Computed values

compound; space group; case; theory; result
rhombohedral Li₂TaNbO₆; R3; -; GGA-PBE; calculated band-gap energy 3.6 eV
rocksalt hafnium carbide; Fm3̄m; -; r²SCAN; volume per atom 12 Å³/atom
tetragonal CsKMgTe₂; P4̄m2; -; PET-OMAD-S (machine-learned potential); lowest zone-center optical phonon frequency (negative if imaginary) 53.14 cm-1
Ni4GeSi3; R3; -; GGA-PBE; formation energy per atom -0.3 eV per atom
tetragonal Li₆O₂ClBr; P4/mmm; -; GW (G0W0@PBE); calculated band-gap energy 6.7 eV
Nb3WO8; C2/m; -; TPSS; calculated band-gap energy 0.0 eV
Ga2AlP3; I-4m2; -1% biaxial strain in the (110) plane; GGA-PBEsol; "lattice parameter along the a axis 3.853 Å; unit-cell edge length c 16.17 Å; theoretical density 3.589 g/cm³; avg. NN distance r_NN 2.350 Å; minimum first-shell distance around P 2.348 Å; distance from phosphorus to the furthest atom in its first coordination sphere 2.354 Å"
AuCuGe2; P-3m1; +2% biaxial strain in the (10-10) plane; vdW-DF-cx; calculated band-gap energy 0.0 eV
trigonal MnAs₂O₆; P3̄1m; -0.8% uniaxial strain parallel to [112̄0]; SevenNet-0 (machine-learned potential); volume per atom 11 Å³/atom
orthorhombic zirconium titanate; Cmmm; -; PET-OMAD-S (machine-learned potential); volume per atom 11 Å³/atom
tetragonal Ge₂Si; I4̄m2; ε_biax = +2% in the (001) plane; LDA; volume per atom 22 Å³/atom
tetragonal scandium tantalate; I4̄m2; with the lattice vectors of YTaO₄; GGA-PBE; "lowest zone-center optical phonon frequency (negative if imaginary) -69.73 cm-1; orientationally averaged electronic relative permittivity ε_r,∞ 4.819; zero-frequency electronic refractive index (directional average) 2.195; refractive index difference n_e − n_o -0.085"